DFT results

Crystal & Case & Theory & Remark & Result \\
\hline
amorphous phase of In-Ga-Zn-O with 1:4:1 cation stoichiometry & O atom (neighbours Ga at 1.83 Å (which has 5 O), Zn at 1.94 Å (4 O), Zn at 2.04 Å (5 O); 2.35 Å from the defect) at an O vacancy holding two H (charge +1; as two H on metals; the missing O was bonded to 3 Ga and 1 Zn; nearest metals Ga at 1.8 Å, Ga at 2.0 Å, Ga at 2.4 Å, Zn at 2.5 Å and Ga at 3.5 Å) & r²SCAN & a learned potential made the glass; the structure isn't a minimum in HSE06; this form is never the stable one in HSE06 & s-channel spin population in the atom's projector augmented-wave sphere 0.004 electrons; spin-up minus spin-down p occupancy of the atom's PAW sphere 0.063 electrons \\
amorphous InGaZnO4 & In atom (neighbours O at 2.07, 2.09, 2.11, 2.12 and 2.30 Å; nearest metal Zn at 3.02 Å; 5.78 Å from the defect) at an O vacancy holding one H (charge 0; as H on metal; the missing O was bonded to 1 Ga and 2 Zn; nearest metals Zn at 1.9 Å, Ga at 1.9 Å, Zn at 2.2 Å, Ga at 2.8 Å and Zn at 2.9 Å) & LAK on r2SCAN geometries & a learned potential made the glass; the structure isn't a minimum in HSE06; this form is never the stable one in HSE06 & s-channel spin population in the atom's projector augmented-wave sphere 0.001 electrons; spin-up minus spin-down p occupancy of the atom's PAW sphere 0.002 electrons; on-site d spin population (PAW sphere) 0.002 electrons \\
non-crystalline Ga-Zn oxide of metal composition Ga:Zn = 1:2 & Zn atom (neighbours O at 1.87, 1.94 and 1.95 Å; nearest metal Zn at 2.98 Å; 2.09 Å from the defect) at an O vacancy (charge +1; the missing O was bonded to 1 Ga and 3 Zn; nearest metals Ga at 2.0 Å, Zn at 2.1 Å, Zn at 2.3 Å, Zn at 2.4 Å and Zn at 3.5 Å) & r²SCAN & a learned potential made the glass; this form is never the stable one in HSE06 & s-channel spin population in the atom's projector augmented-wave sphere 0.009 electrons; spin-up minus spin-down p occupancy of the atom's PAW sphere 0.014 electrons; on-site d spin population (PAW sphere) 0.011 electrons \\
non-crystalline Ga-Zn oxide of metal composition Ga:Zn = 1:1 & Zn atom (neighbours O at 1.95, 2.00, 2.06 and 2.23 Å; nearest metal Zn at 2.73 Å; 1.96 Å from the defect) at an O vacancy (charge +1; the missing O was bonded to 1 Ga and 2 Zn; nearest metals Zn at 1.6 Å, Zn at 2.0 Å, Ga at 2.8 Å, Ga at 3.2 Å and Ga at 3.4 Å) & LAK on r2SCAN geometries & a learned potential made the glass; this form is never the stable one in HSE06 & s-channel spin population in the atom's projector augmented-wave sphere 0.024 electrons; spin-up minus spin-down p occupancy of the atom's PAW sphere 0.031 electrons; on-site d spin population (PAW sphere) 0.015 electrons \\
amorphous phase of In-Ga-Zn-O with 2:3:1 cation stoichiometry & O atom (neighbours Ga at 1.83 Å (which has 4 O), In at 1.98 Å (5 O), In at 2.13 Å (6 O); 1.99 Å from the defect) at an O vacancy (charge +1; the missing O was bonded to 1 In, 1 Ga and 2 Zn; nearest metals Zn at 1.9 Å, Zn at 1.9 Å, Ga at 2.0 Å, In at 2.4 Å and In at 3.3 Å) & r²SCAN & a learned potential made the glass; the structure isn't a minimum in HSE06; this form is never the stable one in HSE06 & s-channel spin population in the atom's projector augmented-wave sphere 0.003 electrons; spin-up minus spin-down p occupancy of the atom's PAW sphere 0.049 electrons \\
amorphous In-Ga-Zn oxide (In:Ga:Zn = 2:1:2) & H atom (neighbours Zn at 1.69 Å (which has 4 O), In at 2.04 Å (4 O); nearest O at 2.35 and 2.56 Å) at interstitial H (charge 0; as H on metal; nearest metals Zn at 1.7 Å, In at 2.0 Å, Zn at 3.1 Å, In at 3.2 Å and Ga at 3.3 Å) & LAK on r2SCAN geometries & a learned potential made the glass; the structure isn't a minimum in HSE06; this form is never the stable one in HSE06 & s-channel spin population in the atom's projector augmented-wave sphere 0.136 electrons \\
amorphous In-Ga-Zn oxide (In:Ga:Zn = 3:1:2) & In atom (neighbours O at 2.09, 2.12, 2.15, 2.16 and 2.16 Å; nearest metal In at 3.17 Å; 5.38 Å from the defect) at an O vacancy (charge +1; the missing O was bonded to 1 In, 2 Ga and 1 Zn; nearest metals In at 1.8 Å, Ga at 2.1 Å, Zn at 2.1 Å, Ga at 2.2 Å and In at 3.8 Å) & HSE06 on r2SCAN geometries & a learned potential made the glass; it may ionize in a larger cell; this form is never the stable one in HSE06 & s-channel spin population in the atom's projector augmented-wave sphere 0.004 electrons; spin-up minus spin-down p occupancy of the atom's PAW sphere 0.001 electrons; on-site d spin population (PAW sphere) 0.000 electrons \\
amorphous phase of In-Ga-Zn-O with 3:1:1 cation stoichiometry & In atom (neighbours O at 2.08, 2.12, 2.22 and 2.33 Å; nearest metal Zn at 3.25 Å; 2.24 Å from the defect) with the most spin in its sphere at an O vacancy (charge +1; the missing O was bonded to 4 In; nearest metals In at 2.2 Å, In at 2.2 Å, In at 2.3 Å, In at 2.3 Å and Ga at 3.8 Å) & LAK on r2SCAN geometries & a learned potential made the glass; it may ionize in a larger cell; this form is never the stable one in HSE06 & s-channel spin population in the atom's projector augmented-wave sphere 0.137 electrons; spin-up minus spin-down p occupancy of the atom's PAW sphere 0.100 electrons; on-site d spin population (PAW sphere) -0.002 electrons \\